Calculated properties

When BaB2SiSe6 (space group P1) is calculated with M05-2X, the calculated band gap Eg is 5.47 eV. When AlGa4Sb2As3 (space group Cm) is calculated with hybrid DFT (HSE06), the calculated band gap Eg is 1.08 eV. When SiGe (space group P-4m2) ([100] axis strained by +3%, remaining dimensions unchanged) is calculated with DFT-LDA (remark: doubtful: the gap is so narrow that the bands may be crossed or inverted), the calculated band gap Eg is 0.10 eV. As measured, Si0.5Ge0.5 (alloy, amorphous) has an optical gap of 1.45 eV (film, hydrogenated a-Si,Ge:H, about 50 at.% Ge, glow discharge, Tauc plot). When Cs2RbGaF6 (space group C2/m) is calculated with WC, the calculated band gap Eg is 6.19 eV. When NaAgGa2O4 (space group R-3m) (superlattice period 2 + 2) is calculated with hybrid DFT (HSE06), the calculated band gap Eg is 1.31 eV. When Ga3AlPSb3 (space group Cm) (biaxially strained by +1% in the (010) plane) is calculated with hybrid DFT (HSE06), the calculated band gap Eg is 0.66 eV. When α-molybdenum(IV) telluride (under uniaxial strain of -0.5% in the [11-20] direction) is calculated with TASK, the calculated band gap Eg is 1.09 eV. In experiments on unstrained MoTe2 (2H, P63/mmc), the band gap is 1.0 eV (bulk, indirect). We ran DFT (PBEsol) on Sc2MnAuC (space group P4/mmm) (remark: not the ground state) and found that its calculated band gap Eg is 0.00 eV. When BaSrCu2S2F2 (space group P4mm) (+3.6% shear deformation between [110] and [001]) is calculated with hybrid DFT (HSE06), the calculated band gap Eg is 2.90 eV. When BaMgZrSe4 (space group P4/nbm) is calculated with DFT (r2SCAN), the calculated band gap Eg is 2.76 eV. When indium(II) oxide (space group I4/mmm) (+2% (001) biaxial strain, out-of-plane dimension fixed) is calculated with r2SCANh, the calculated band gap Eg is 1.27 eV. When LiSn2Br5 (space group P1) is calculated with evGW0@r2SCAN, the calculated band gap Eg is 3.11 eV. When Mn4InAl (space group Cmmm) is calculated with optB88-vdW, the calculated band gap Eg is 0.00 eV. When Al6P5As (space group C222) (under uniaxial strain of +1.6% in the [010] direction) is calculated with DD-r2SCANH, the calculated band gap Eg is 2.33 eV. When MoPtNi2 (space group Pmm2) is calculated with HSE12s, the calculated band gap Eg is 0.00 eV. When barium gallate (space group P6322) is calculated with DFT-LDA, the calculated band gap Eg is 3.09 eV. We ran DFT-LDA on CaNi (space group P63/mmc) and found that its calculated band gap Eg is 0.00 eV. When Cs3RbSe2 (space group P-4m2) is calculated with r2SCAN+D3(BJ), the calculated band gap Eg is 2.12 eV. When PbMg4SeTe4 (space group I4/mmm) (pressurized to 4 GPa) is calculated with PBEsol0, the calculated band gap Eg is 1.48 eV. When Sn2GePb5 (space group Pm) is calculated with hybrid DFT (HSE06), the calculated band gap Eg is 0.00 eV. We ran DFT-LDA on Ca2TeI2 (space group R-3m) and found that its calculated band gap Eg is 2.41 eV. We ran DD-r2SCANH on Rb3Au2I (space group Immm) and found that its calculated band gap Eg is 4.42 eV. We ran HSEsol on Mn2AlGe (space group I4mm) ([110] axis strained by +2%, remaining dimensions unchanged) and found that its calculated band gap Eg is 0.00 eV. We ran HISS+SOC on Ga2BiSbO8 (space group Immm) (in the unit cell of Al2BiSbO8) and found that its calculated band gap Eg is 3.76 eV. We ran BLYP on rhodium monoboride (space group P-6m2) and found that its calculated band gap Eg is 0.00 eV. We ran DFT (PBEsol) on calcium titanium trioxide (space group R3c) and found that its calculated band gap Eg is 2.77 eV. In experiments on CaTiO3 (orthorhombic, Pnma), the band gap is 3.6 eV. We ran hybrid DFT (HSE06) on Al5AsSb4 (space group Imm2) (in the unit cell of Ga5AsSb4) and found that its calculated band gap Eg is 1.55 eV. We ran DFT (PBEsol) on BaMg3 (space group P63/mmc) and found that its calculated band gap Eg is 0.00 eV. We ran optB88-vdW on PdAuAgCu (space group P4mm) and found that its calculated band gap Eg is 0.00 eV. When Al2NP (space group P3m1) (biaxially strained by +1% in the (0001) plane) is calculated with r2SCANh, the calculated band gap Eg is 0.86 eV. We ran PBE0 on Mg2SO (space group Cmmm) and found that its calculated band gap Eg is 4.00 eV. When Cs5AgCl4 (space group I4/mmm) (on the lattice of Cs5AgBr4) is calculated with hybrid DFT (HSE06), the calculated band gap Eg is 1.98 eV.